DFT results

r²SCAN+rVV10 run on Cs1 I6 Tl2 Y1 (R3) finished: first-neighbor distance r(Y–I) = 3.03 Å, first-neighbor distance r(Tl–I) = 3.39 Å, first-neighbor distance r(Cs–I) = 3.71 Å
r²SCAN+rVV10 run on Ba3Si4As6 (P21/m) finished: first-neighbor distance r(Si–As) = 2.35 Å, first-neighbor distance r(Ba–As) = 3.22 Å
r²SCAN+U run on Ca2 Mn2 O5 (Ima2) finished: first-neighbor distance r(Mn–O) = 1.92 Å, first-neighbor distance r(Ca–O) = 2.29 Å
r²SCAN run on Ag2 Au1 Ba1 (R-3m) finished: first-neighbor distance r(Ag–Au) = 2.80 Å, first-neighbor distance r(Ba–Ag) = 3.28 Å